DFT results

Q: What does r²SCAN give for orthorhombic NiRuGe₂ [Pmc2₁]?
A: The Ni–Ge nearest-neighbor distance is 2.36 Å and the Ru–Ge nearest-neighbor distance is 2.43 Å.

Task: estimate the r2SCAN+rVV10 result for orthorhombic C₆H₄CdN₂O₄S₃ [P2₁2₁2₁].
Answer: C–H nearest-neighbor distance 1.09 Å, C–O nearest-neighbor distance 1.25 Å, C–N nearest-neighbor distance 1.31 Å, C–S nearest-neighbor distance 1.73 Å and Cd–O nearest-neighbor distance 2.28 Å

Q: What does r2SCAN+U give for rhombohedral Cs₂VW₃O₁₂ [R3̄m]?
A: The W–O nearest-neighbor distance is 1.87 Å, the V–O nearest-neighbor distance is 1.91 Å and the Cs–O nearest-neighbor distance is 3.21 Å.

Q: What does r2SCAN+U give for orthorhombic CmTiO₃ [Pnma]?
A: The Ti–O nearest-neighbor distance is 2.02 Å and the minimum Cm–O interatomic distance is 2.33 Å.

Task: estimate the r2SCAN+rVV10 result for triclinic K₂SnS₃ [P1̄].
Answer: Sn–S nearest-neighbor distance 2.34 Å and K–S nearest-neighbor distance 3.12 Å

Task: estimate the r²SCAN result for Ba3Au2 [R-3].
Answer: Ba–Au nearest-neighbor distance 3.35 Å

Task: estimate the r2SCAN+rVV10 result for tetragonal Cu₂WTe₄ [I4̄2m].
Answer: Cu–Te nearest-neighbor distance 2.56 Å and W–Te nearest-neighbor distance 2.57 Å

Task: estimate the r²SCAN result for monoclinic Zr₄CoCuAs₂ [Pm].
Answer: Cu–As nearest-neighbor distance 2.43 Å, Co–As nearest-neighbor distance 2.47 Å, Zr–Co nearest-neighbor distance 2.65 Å and Zr–As nearest-neighbor distance 2.75 Å

Q: What does r²SCAN give for tetragonal Y₂CoIr₃Ge₄ [P4̄m2]?
A: The Ir–Ge nearest-neighbor distance is 2.42 Å, the Co–Ge nearest-neighbor distance is 2.44 Å and the Y–Ir nearest-neighbor distance is 3.17 Å.

Q: What does r²SCAN give for tetragonal FeCu₂Zn [P4mm]?
A: The closest Cu–Cu contact distance is 2.53 Å, the closest Fe–Fe contact distance is 2.56 Å and the closest Zn–Zn contact distance is 2.56 Å.

Q: What does r²SCAN give for tetragonal Ca₂RuIr₃Ga₄ [P4̄m2]?
A: The Ir–Ga nearest-neighbor distance is 2.47 Å, the Ru–Ga nearest-neighbor distance is 2.48 Å and the Ca–Ru nearest-neighbor distance is 3.20 Å.

Q: What does r²SCAN give for orthorhombic Ni₃VTe₂Se₂ [Cmm2]?
A: The V–Se nearest-neighbor distance is 2.34 Å, the Ni–Se nearest-neighbor distance is 2.35 Å and the Ni–Te nearest-neighbor distance is 2.50 Å.

Q: What does r2SCAN+rVV10 give for Bi16Te3 [R-3m]?
A: The closest Bi–Bi contact distance is 3.06 Å and the Bi–Te nearest-neighbor distance is 3.09 Å.

Q: What does r²SCAN give for FeNiAl2 [Fm-3m]?
A: The Fe–Al nearest-neighbor distance is 2.49 Å and the Ni–Al nearest-neighbor distance is 2.49 Å.

Q: What does r²SCAN give for monoclinic BaHf₂F₁₀ [C2/c]?
A: The Hf–F nearest-neighbor distance is 1.96 Å and the Ba–F nearest-neighbor distance is 2.68 Å.

Task: estimate the r²SCAN result for K4NpF10 [I4/m].
Answer: Np–F nearest-neighbor distance 2.14 Å and K–F nearest-neighbor distance 2.53 Å

Q: What does r²SCAN give for orthorhombic Ba₃Ag [Immm]?
A: The Ba–Ag nearest-neighbor distance is 3.37 Å.

Q: What does r2SCAN+rVV10 give for La2PbTe [P4/mmm]?
A: The La–Pb nearest-neighbor distance is 3.26 Å and the La–Te nearest-neighbor distance is 3.26 Å.

Q: What does r2SCAN+rVV10 give for C2H7NS [Cc]?
A: The H–N nearest-neighbor distance is 1.05 Å, the C–H nearest-neighbor distance is 1.09 Å and the C–S nearest-neighbor distance is 1.82 Å.

Q: What does r²SCAN give for hexagonal Hf₃Nb₂Sn₃ [P6₃/mcm]?
A: The closest Nb–Nb contact distance is 2.79 Å and the Hf–Sn nearest-neighbor distance is 2.87 Å.

Q: What does r²SCAN give for tetragonal La₂PdCu₃As₄ [P4̄m2]?
A: The Cu–As nearest-neighbor distance is 2.39 Å, the Pd–As nearest-neighbor distance is 2.57 Å and the La–As nearest-neighbor distance is 3.27 Å.

Task: estimate the r2SCAN+U result for rhombohedral Bi₂NiTiO₆ [R3].
Answer: Ti–O nearest-neighbor distance 1.89 Å, Ni–O nearest-neighbor distance 2.04 Å and Bi–O nearest-neighbor distance 2.25 Å

Q: What does r2SCAN+U give for trigonal KNpVBr₆ [P3̄1c]?
A: The V–Br nearest-neighbor distance is 2.68 Å, the Np–Br nearest-neighbor distance is 2.91 Å and the K–Br nearest-neighbor distance is 3.29 Å.

Q: What does r²SCAN give for Ca2Ag3Sn5 [Cmc21]?
A: The Ag–Sn nearest-neighbor distance is 2.77 Å, the Ca–Ag nearest-neighbor distance is 3.15 Å and the Ca–Sn nearest-neighbor distance is 3.28 Å.

Q: What does r²SCAN give for orthorhombic CsMoO₃(IO₃) [Pna2₁]?
A: The Mo–O nearest-neighbor distance is 1.72 Å, the I–O nearest-neighbor distance is 1.81 Å and the Cs–O nearest-neighbor distance is 3.03 Å.

Q: What does r²SCAN give for tetragonal Y₂MgPd₄Ge₃ [P4̄m2]?
A: The Pd–Ge nearest-neighbor distance is 2.40 Å, the Mg–Pd nearest-neighbor distance is 2.58 Å and the Y–Ge nearest-neighbor distance is 3.17 Å.

Task: estimate the r²SCAN result for tetragonal Nb₂PtAu [I4/mmm].
Answer: closest Nb–Nb contact distance 2.83 Å and Pt–Au nearest-neighbor distance 2.83 Å

Q: What does r²SCAN give for monoclinic Zr₃Ni₂Pd₂Sb₄ [Pm]?
A: The Ni–Sb nearest-neighbor distance is 2.52 Å, the Pd–Sb nearest-neighbor distance is 2.62 Å, the Zr–Ni nearest-neighbor distance is 2.75 Å and the Zr–Sb nearest-neighbor distance is 2.80 Å.

Q: What does r2SCAN+U give for monoclinic CsWF₆ [C2/c]?
A: The W–F nearest-neighbor distance is 1.89 Å and the Cs–F nearest-neighbor distance is 3.07 Å.

Q: What does r2SCAN+rVV10 give for rhombohedral Ba₄N₂ClF [R3̄m]?
A: The Ba–N nearest-neighbor distance is 2.76 Å, the Ba–F nearest-neighbor distance is 2.91 Å and the Ba–Cl nearest-neighbor distance is 3.30 Å.

Task: estimate the r²SCAN result for YPtZnAl2 [I4mm].
Answer: Pt–Al nearest-neighbor distance 2.48 Å, Pt–Zn nearest-neighbor distance 2.49 Å and Y–Zn nearest-neighbor distance 3.12 Å

Q: What does r²SCAN give for Ru2Si [C2/m]?
A: The Ru–Si nearest-neighbor distance is 2.40 Å.